compound; symmetry; system; method; density of states within about 0.4 eV of the Fermi energy [states/eV per atom]
Sr2PdAg3Sb4; #115; nickel on the silver site (NiAg) (5-fold site), 6.67% Ni doping; PBEsol; 0.389